Simulation summary

compound	system	functional	remark	result
hydrogen-terminated Si(111) surface	reaction GeCl2(g) + H* → GeHCl2* (insertion in a surface bond) at a surface Si atom, 1.15 nm² supercell	transition-state theory on RPBE//r2SCAN+rVV10	not checked against measurements	log10 of the rate of crossing the barrier in s⁻¹ (from the gas at 1 Torr, per free site, 400 °C) -9.5; log10 of the rate of crossing the barrier in s⁻¹ (from the gas at 1 Torr, per free site, 600 °C) -7.0; log10 of the rate of crossing the barrier in s⁻¹ (from the gas at 1 Torr, per free site, 800 °C) -5.4; log10 of the rate of crossing the barrier in s⁻¹ (from the gas at 1 Torr, per free site, 1000 °C) -4.2
mono-H-terminated Ge(111), one H per top-layer Ge	etch step (*Ge)3GeBr + HF(g) → (*Ge)2GeBrF + *GeH (HF breaking the Ge-Ge back bond), 1.25 nm² supercell	transition-state theory on HSE06-D3(BJ)//r2SCAN+rVV10	r2SCAN+rVV10 missed its lab check on barriers	log10 of the rate of crossing the barrier in s⁻¹ (from the gas at 1 Torr, per free site, 25 °C) -32.6; log10 of the rate of crossing the barrier in s⁻¹ (from the gas at 1 Torr, per free site, 250 °C) -17.3; log10 of the rate of crossing the barrier in s⁻¹ (from the gas at 1 Torr, per free site, 600 °C) -9.1; log10 of the rate constant of crossing the barrier in s⁻¹ (from the adsorbed state, 25 °C) -27.4; log10 of the rate constant of crossing the barrier in s⁻¹ (from the adsorbed state, 250 °C) -10.5
β-ZrF$_{4}$(100) bearing one additional ZrF$_{4}$ unit	ligand transfer F* + AlCl3 → Cl* + AlFCl2, which hands Cl to the added Zr atom (originally bonded to 6 F), 1.54 nm² supercell	transition-state theory on RPBE//r2SCAN+rVV10	r2SCAN+rVV10 missed its lab check on barriers; a lower path may exist	log10 of the rate of crossing the barrier in s⁻¹ (from the gas at 1 Torr, per free site, 350 °C) -8.1; log10 of the rate constant of crossing the barrier in s⁻¹ (from the adsorbed state, 150 °C) 0.2
(101) face of α-cristobalite (SiO$_{2}$) bearing 4.9 single silanols (≡Si–OH) per square nanometre	reaction Zr-O-H* + InMe3 → Zr-O-InMe2* + CH4 (next cycle's ligand exchange; following O-H* + ZrCl4 → O-ZrCl3* + HCl and then O-ZrCl3* + H2O → O-ZrCl2(OH)* + HCl and then O-ZrCl2(OH)* + H2O → O-ZrCl(OH)2* + HCl and then O-ZrCl(OH)2* + H2O → O-Zr(OH)3* + HCl; the grafted Zr is bonded to one O and one OH of the surface), cell area 1.63 nm²	transition-state theory on r2SCAN+rVV10	this method missed its lab check on barriers	log10 of the rate of crossing the barrier in s⁻¹ (from the gas at 1 Torr, per free site, 200 °C) 3.7; log10 of the rate of crossing the barrier in s⁻¹ (from the gas at 1 Torr, per free site, 300 °C) 2.9; log10 of the rate of crossing the barrier in s⁻¹ (from the gas at 1 Torr, per free site, 400 °C) 2.4; log10 of the rate constant of crossing the barrier in s⁻¹ (from the adsorbed state, 100 °C) 5.3; log10 of the rate constant of crossing the barrier in s⁻¹ (from the adsorbed state, 200 °C) 6.6; log10 of the rate constant of crossing the barrier in s⁻¹ (from the adsorbed state, 300 °C) 7.4
β-Si3N4(0001) with 6.0 NH2 and 6.0 NH per nm²	reaction N-SiH(NH2)2* + NH3 → N-Si(NH2)3* + H2 (co-reactant's ligand exchange; following N-H* + SiH2Cl2 → N-SiH2Cl* + HCl and then N-SiH2Cl* + NH3 → N-SiH2(NH2)* + HCl and then N-SiH2(NH2)* + NH3 → N-SiH(NH2)2* + H2; the grafted Si is bonded to one NH of the surface), 1.50 nm² cell	transition-state theory on r2SCAN+rVV10	this method missed its lab check on barriers; a higher saddle may lie on the way	log10 of the rate of crossing the barrier in s⁻¹ (from the gas at 1 Torr, per free site, 100 °C) -14.8; log10 of the rate of crossing the barrier in s⁻¹ (from the gas at 1 Torr, per free site, 200 °C) -11.3; log10 of the rate of crossing the barrier in s⁻¹ (from the gas at 1 Torr, per free site, 300 °C) -9.0; log10 of the rate of crossing the barrier in s⁻¹ (from the gas at 1 Torr, per free site, 400 °C) -7.4; log10 of the rate constant of crossing the barrier in s⁻¹ (from the adsorbed state, 100 °C) -10.0; log10 of the rate constant of crossing the barrier in s⁻¹ (from the adsorbed state, 200 °C) -5.6
unpassivated GaP(110) surface	etch step *PH + HF(g) → F (on 1 Ga) + *PH-H (HF splitting its H-F bond; once the site has reacted with 1 HF), 1.25 nm² supercell	transition-state theory on HSE06-D3(BJ)//r2SCAN+rVV10	not checked against measurements; a higher saddle may lie on the way	log10 of the rate of crossing the barrier in s⁻¹ (from the gas at 1 Torr, per free site, 250 °C) -0.8; log10 of the rate of crossing the barrier in s⁻¹ (from the gas at 1 Torr, per free site, 600 °C) 0.7; log10 of the rate constant of crossing the barrier in s⁻¹ (from the adsorbed state, 25 °C) -9.3; log10 of the rate constant of crossing the barrier in s⁻¹ (from the adsorbed state, 250 °C) 0.3; log10 of the rate constant of crossing the barrier in s⁻¹ (from the adsorbed state, 600 °C) 5.5
monoclinic HfO$_{2}$($\bar{1}$11), hydroxylated with 2.3 nm⁻² terminal OH, 2.3 nm⁻² bridging OH and 2.3 nm⁻² H$_{2}$O	reaction O-H* + InMe3 → O-InMe2* + CH4 (first ligand exchange), 1.31 nm² supercell	transition-state theory on r2SCAN+rVV10	this method missed its lab check on barriers	log10 of the rate of crossing the barrier in s⁻¹ (from the gas at 1 Torr, per free site, 400 °C) 3.9
amorphous HfOF2	ligand transfer F* + SiHCl(CH3)2 → Cl* + SiHF(CH3)2, which hands Cl to a top Hf atom (originally bonded to 6 F), 1.39 nm² cell	transition-state theory on HSE06-D3(BJ)//r2SCAN+rVV10	r2SCAN+rVV10 missed its lab check on barriers; a higher saddle may lie on the way; one site of one small amorphous model; the barrier may be largely the molecule's release from another site	log10 of the rate of crossing the barrier in s⁻¹ (from the gas at 1 Torr, per free site, 150 °C) -1.7; log10 of the rate of crossing the barrier in s⁻¹ (from the gas at 1 Torr, per free site, 250 °C) -1.3; log10 of the rate of crossing the barrier in s⁻¹ (from the gas at 1 Torr, per free site, 350 °C) -1.1; log10 of the rate constant of crossing the barrier in s⁻¹ (from the adsorbed state, 150 °C) -0.5; log10 of the rate constant of crossing the barrier in s⁻¹ (from the adsorbed state, 250 °C) 1.9; log10 of the rate constant of crossing the barrier in s⁻¹ (from the adsorbed state, 350 °C) 3.5
clean Ta(110)	etch step CH3F(g) → CH3 (on 3 Ta) + F (on 3 Ta) (CH3F breaking its C-F bond), 1.23 nm² supercell	transition-state theory on rev-vdW-DF2//r2SCAN+rVV10	not checked against measurements	log10 of the rate of crossing the barrier in s⁻¹ (from the gas at 1 Torr, per free site, 25 °C) 1.0; log10 of the rate of crossing the barrier in s⁻¹ (from the gas at 1 Torr, per free site, 250 °C) 2.0; log10 of the rate of crossing the barrier in s⁻¹ (from the gas at 1 Torr, per free site, 600 °C) 2.8; log10 of the rate constant of crossing the barrier in s⁻¹ (from the adsorbed state, 25 °C) 6.8; log10 of the rate constant of crossing the barrier in s⁻¹ (from the adsorbed state, 250 °C) 9.6; log10 of the rate constant of crossing the barrier in s⁻¹ (from the adsorbed state, 600 °C) 11.1
hydroxylated monoclinic ZrO$_{2}$($\bar{1}$11), with 4.5 bridging OH per nm²	reaction O-Ti(NMe2)3* + H2O → O-Ti(NMe2)2(OH)* + HNMe2 (co-reactant's ligand exchange; following O-H* + Ti(NMe2)4 → O-Ti(NMe2)3* + HNMe2; the grafted Ti is bonded to two O of the surface), cell area 1.33 nm²	transition-state theory on RPBE//r2SCAN+rVV10	r2SCAN+rVV10 missed its lab check on barriers; a higher saddle may lie on the way; a lower path may exist; the barrier may be largely the molecule's release from another site	log10 of the rate of crossing the barrier in s⁻¹ (from the gas at 1 Torr, per free site, 200 °C) -7.4; log10 of the rate of crossing the barrier in s⁻¹ (from the gas at 1 Torr, per free site, 300 °C) -5.8; log10 of the rate of crossing the barrier in s⁻¹ (from the gas at 1 Torr, per free site, 400 °C) -4.7; log10 of the rate constant of crossing the barrier in s⁻¹ (from the adsorbed state, 100 °C) -4.2; log10 of the rate constant of crossing the barrier in s⁻¹ (from the adsorbed state, 200 °C) -0.7; log10 of the rate constant of crossing the barrier in s⁻¹ (from the adsorbed state, 300 °C) 1.6
clean bixbyite-type Y$_{2}$O$_{3}$(111)	etch step CH2F2(g) → CH2F (on 1 O and 1 Y) + F (on 3 Y) (CH2F2 breaking its C-F bond), cell area 1.94 nm²	transition-state theory on r2SCAN+rVV10	not checked against measurements	log10 of the rate of crossing the barrier in s⁻¹ (from the gas at 1 Torr, per free site, 250 °C) -4.2; log10 of the rate of crossing the barrier in s⁻¹ (from the gas at 1 Torr, per free site, 600 °C) -1.4; log10 of the rate constant of crossing the barrier in s⁻¹ (from the adsorbed state, 25 °C) -12.2; log10 of the rate constant of crossing the barrier in s⁻¹ (from the adsorbed state, 250 °C) -1.3; log10 of the rate constant of crossing the barrier in s⁻¹ (from the adsorbed state, 600 °C) 4.6
otherwise clean A-face GaAs(111) in the 2×2 reconstruction	reaction PH3(g) + Cl* → PH2* + HCl(g) (exchange with a surface group; the molecule's H atom bonds to the surface group's Cl atom, and the rest of the molecule stays on the surface) at a surface Ga atom, As-H at a neighbouring site, 1.66 nm² periodic surface cell	transition-state theory on rev-vdW-DF2//r2SCAN+rVV10	not checked against measurements; the products lie above the transition state; the saddle may be that of another motion	log10 of the rate of crossing the barrier in s⁻¹ (from the gas at 1 Torr, per free site, 400 °C) -3.6; log10 of the rate of crossing the barrier in s⁻¹ (from the gas at 1 Torr, per free site, 550 °C) -2.2; log10 of the rate of crossing the barrier in s⁻¹ (from the gas at 1 Torr, per free site, 700 °C) -1.3; log10 of the rate constant of crossing the barrier in s⁻¹ (from the adsorbed state, 400 °C) 2.5; log10 of the rate constant of crossing the barrier in s⁻¹ (from the adsorbed state, 550 °C) 4.5; log10 of the rate constant of crossing the barrier in s⁻¹ (from the adsorbed state, 700 °C) 5.9
bare Cu(111)	reaction NH3 → NH2* + H* (dissociative adsorption), 0.88 nm² cell	transition-state theory on RPBE//r2SCAN+rVV10	r2SCAN+rVV10 missed its lab check on barriers	log10 of the rate of crossing the barrier in s⁻¹ (from the gas at 1 Torr, per free site, 100 °C) -16.9; log10 of the rate of crossing the barrier in s⁻¹ (from the gas at 1 Torr, per free site, 200 °C) -12.7; log10 of the rate of crossing the barrier in s⁻¹ (from the gas at 1 Torr, per free site, 300 °C) -10.0; log10 of the rate of crossing the barrier in s⁻¹ (from the gas at 1 Torr, per free site, 400 °C) -8.1; log10 of the rate constant of crossing the barrier in s⁻¹ (from the adsorbed state, 100 °C) -8.8
(OH + H)/Si$_{0.5}$Ge$_{0.5}$(100) (one Si–OH and one Ge–H per dimer, alternate sides of the row)	etch step (*Ge)2(*GeH)Si(OH) + HF(g) → (*Ge)2SiF(OH) + *GeH2 (HF breaking the Si-Ge dimer bond), central Si with r(Si–O) = 1.66 Å and r(Si–Ge) = 2.39, 2.39, 2.46 Å before reaction, scissile bond 2.46 Å, A$_{cell}$ = 1.22 nm²	transition-state theory on HSE06-D3(BJ)//r2SCAN+rVV10 with a ωB97M-V cluster correction	r2SCAN+rVV10 missed its lab check on barriers; one random arrangement of the alloy	log10 of the rate of crossing the barrier in s⁻¹ (from the gas at 1 Torr, per free site, 25 °C) -15.7; log10 of the rate of crossing the barrier in s⁻¹ (from the gas at 1 Torr, per free site, 250 °C) -7.7; log10 of the rate of crossing the barrier in s⁻¹ (from the gas at 1 Torr, per free site, 600 °C) -3.4; log10 of the rate constant of crossing the barrier in s⁻¹ (from the adsorbed state, 25 °C) -14.5; log10 of the rate constant of crossing the barrier in s⁻¹ (from the adsorbed state, 250 °C) -2.5; log10 of the rate constant of crossing the barrier in s⁻¹ (from the adsorbed state, 600 °C) 3.9
ZnF$_{2}$(110) slab	ligand transfer F* + GeCl4 → Cl* + GeFCl3, which hands Cl to a top Zn atom (originally bonded to 5 F), 1.65 nm² supercell	transition-state theory on ωB97M-V//r2SCAN+rVV10	r2SCAN+rVV10 missed its lab check on barriers; the products lie above the transition state	log10 of the rate of crossing the barrier in s⁻¹ (from the gas at 1 Torr, per free site, 150 °C) 2.6; log10 of the rate of crossing the barrier in s⁻¹ (from the gas at 1 Torr, per free site, 250 °C) 2.2; log10 of the rate of crossing the barrier in s⁻¹ (from the gas at 1 Torr, per free site, 350 °C) 2.0; log10 of the rate constant of crossing the barrier in s⁻¹ (from the adsorbed state, 150 °C) 5.4; log10 of the rate constant of crossing the barrier in s⁻¹ (from the adsorbed state, 250 °C) 6.7; log10 of the rate constant of crossing the barrier in s⁻¹ (from the adsorbed state, 350 °C) 7.5
amorphous Si$_{2}$N$_{2}$O surface with 1.7 NH$_{2}$/nm², 3.4 OH/nm² and 3.4 NH/nm²	etch step (*N)(*O)2SiF + H2O(g) → (*N)(*O)SiF(OH) + *OH (H2O breaking the Si-O back bond), bond cleavage at the Si initially bound to F (1.59 Å), O (1.62 Å), O (1.62 Å) and N (1.70 Å), the broken bond being 1.62 Å long, 1.18 nm² cell	transition-state theory on RPBE//r2SCAN+rVV10	r2SCAN+rVV10 missed its lab check on barriers; its edge-sharing tetrahedra may be unusually reactive; one patch of a glass that a learned potential made; one site of one small amorphous model; the surface is metastable, as it has a lower form	log10 of the rate of crossing the barrier in s⁻¹ (from the gas at 1 Torr, per free site, 250 °C) -9.6; log10 of the rate of crossing the barrier in s⁻¹ (from the gas at 1 Torr, per free site, 600 °C) -4.8; log10 of the rate constant of crossing the barrier in s⁻¹ (from the adsorbed state, 25 °C) -13.9; log10 of the rate constant of crossing the barrier in s⁻¹ (from the adsorbed state, 250 °C) -2.5; log10 of the rate constant of crossing the barrier in s⁻¹ (from the adsorbed state, 600 °C) 3.6
In$_{0.5}$Ga$_{0.5}$As(110) (clean surface)	etch step CHF3(g) → CHF2 (on 1 As) + F (on 1 Ga) (CHF3 breaking its C-F bond), cell area 1.46 nm²	transition-state theory on RPBE//r2SCAN+rVV10	not checked against measurements; the alloy is an ordered stand-in	log10 of the rate of crossing the barrier in s⁻¹ (from the gas at 1 Torr, per free site, 25 °C) -25.5; log10 of the rate of crossing the barrier in s⁻¹ (from the gas at 1 Torr, per free site, 250 °C) -13.8; log10 of the rate of crossing the barrier in s⁻¹ (from the gas at 1 Torr, per free site, 600 °C) -7.4
α-Al$_{2}$O$_{3}$(0001), hydroxylated, 15.3 bridging OH groups/nm²	reaction O-H* + SbCl3 → O-SbCl2* + HCl (first ligand exchange), 1.37 nm² supercell	transition-state theory on RPBE//r2SCAN+rVV10	r2SCAN+rVV10 missed its lab check on barriers; a higher saddle may lie on the way	log10 of the rate of crossing the barrier in s⁻¹ (from the gas at 1 Torr, per free site, 100 °C) -13.2; log10 of the rate of crossing the barrier in s⁻¹ (from the gas at 1 Torr, per free site, 200 °C) -10.2; log10 of the rate of crossing the barrier in s⁻¹ (from the gas at 1 Torr, per free site, 300 °C) -8.2; log10 of the rate of crossing the barrier in s⁻¹ (from the gas at 1 Torr, per free site, 400 °C) -6.8
H-precovered InN(0001), reaction site excepted	reaction NH3(g) + C2H5* → NH2* + C2H6(g) (exchange with a surface group; the molecule's H atom bonds to the surface group's C atom, and the rest of the molecule stays on the surface) at a surface In atom, H adatoms at 0.75 per surface atom, one of them on an adjacent In, 1.30 nm² cell	transition-state theory on HSE06-D3(BJ)//r2SCAN+rVV10	not checked against measurements	log10 of the rate of crossing the barrier in s⁻¹ (from the gas at 1 Torr, per free site, 550 °C) 2.8; log10 of the rate of crossing the barrier in s⁻¹ (from the gas at 1 Torr, per free site, 700 °C) 2.8; log10 of the rate constant of crossing the barrier in s⁻¹ (from the adsorbed state, 400 °C) 1.7; log10 of the rate constant of crossing the barrier in s⁻¹ (from the adsorbed state, 550 °C) 3.6; log10 of the rate constant of crossing the barrier in s⁻¹ (from the adsorbed state, 700 °C) 5.0
clean Co(0001)	reaction H2O → OH* + H* (dissociative adsorption), 0.84 nm² supercell	transition-state theory on r2SCAN+rVV10	this method missed its lab check on barriers	log10 of the rate of crossing the barrier in s⁻¹ (from the gas at 1 Torr, per free site, 100 °C) 1.8; log10 of the rate of crossing the barrier in s⁻¹ (from the gas at 1 Torr, per free site, 200 °C) 2.0; log10 of the rate of crossing the barrier in s⁻¹ (from the gas at 1 Torr, per free site, 300 °C) 2.2; log10 of the rate of crossing the barrier in s⁻¹ (from the gas at 1 Torr, per free site, 400 °C) 2.3; log10 of the rate constant of crossing the barrier in s⁻¹ (from the adsorbed state, 100 °C) 4.9; log10 of the rate constant of crossing the barrier in s⁻¹ (from the adsorbed state, 200 °C) 6.5
GaN(0001) with three Cl for every four top Ga atoms	ligand transfer Cl* + HCOOH → HCOO* + HCl, which hands HCOO to a top Ga atom (originally bonded to 3 N and 2 Cl), 1.05 nm² supercell	transition-state theory on r2SCAN+rVV10	this method missed its lab check on barriers; a higher saddle may lie on the way; the polar slab has an unscreened field	log10 of the rate of crossing the barrier in s⁻¹ (from the gas at 1 Torr, per free site, 150 °C) -5.1; log10 of the rate of crossing the barrier in s⁻¹ (from the gas at 1 Torr, per free site, 250 °C) -4.1; log10 of the rate of crossing the barrier in s⁻¹ (from the gas at 1 Torr, per free site, 350 °C) -3.4; log10 of the rate constant of crossing the barrier in s⁻¹ (from the adsorbed state, 150 °C) -0.6; log10 of the rate constant of crossing the barrier in s⁻¹ (from the adsorbed state, 250 °C) 2.1; log10 of the rate constant of crossing the barrier in s⁻¹ (from the adsorbed state, 350 °C) 3.8
4H-SiC(000$\bar{1}$) that is otherwise covered with H	reaction H2O(g) → OH* + H* (dissociative adsorption) at two neighbouring top atoms (bare C and bare C), 0.98 nm² supercell	transition-state theory on RPBE//r2SCAN+rVV10	r2SCAN+rVV10 missed its lab check on barriers; a lower path may exist; a spin crossing wasn't calculated; its electronic state is in doubt	log10 of the rate of crossing the barrier in s⁻¹ (from the gas at 1 Torr, per free site, 1100 °C) 1.3; log10 of the rate of crossing the barrier in s⁻¹ (from the gas at 1 Torr, per free site, 1350 °C) 1.7; log10 of the rate of crossing the barrier in s⁻¹ (from the gas at 1 Torr, per free site, 1600 °C) 2.1
hydroxyl-terminated β-Ga$_{2}$O$_{3}$(010), 5.8 terminal OH and 5.8 bridging OH per nm²	reaction OH* + H2S → SH* + H2O (surface group's replacement), 1.37 nm² supercell	transition-state theory on RPBE//r2SCAN+rVV10	not checked against measurements; the barrier may be largely the molecule's release from another site	log10 of the rate of crossing the barrier in s⁻¹ (from the gas at 1 Torr, per free site, 100 °C) -4.6; log10 of the rate of crossing the barrier in s⁻¹ (from the gas at 1 Torr, per free site, 200 °C) -3.2; log10 of the rate of crossing the barrier in s⁻¹ (from the gas at 1 Torr, per free site, 300 °C) -2.3; log10 of the rate of crossing the barrier in s⁻¹ (from the gas at 1 Torr, per free site, 400 °C) -1.7
bixbyite-structure In$_{2}$O$_{3}$(111) surface hydroxylated with 3.4 bridge-bonded OH per nm²	reaction O-InCl2* + H2O → O-InCl(OH)* + HCl (co-reactant's ligand exchange; following O-H* + InCl3 → O-InCl2* + HCl; the grafted In is bonded to one O and one OH of the surface), 1.78 nm² supercell	transition-state theory on rev-vdW-DF2//r2SCAN+rVV10	r2SCAN+rVV10 missed its lab check on barriers; a higher saddle may lie on the way; the products lie above the transition state; the saddle may be that of another motion	log10 of the rate of crossing the barrier in s⁻¹ (from the gas at 1 Torr, per free site, 200 °C) -2.2; log10 of the rate of crossing the barrier in s⁻¹ (from the gas at 1 Torr, per free site, 300 °C) -1.2; log10 of the rate of crossing the barrier in s⁻¹ (from the gas at 1 Torr, per free site, 400 °C) -0.4; log10 of the rate constant of crossing the barrier in s⁻¹ (from the adsorbed state, 100 °C) -5.3; log10 of the rate constant of crossing the barrier in s⁻¹ (from the adsorbed state, 200 °C) -1.1; log10 of the rate constant of crossing the barrier in s⁻¹ (from the adsorbed state, 300 °C) 1.7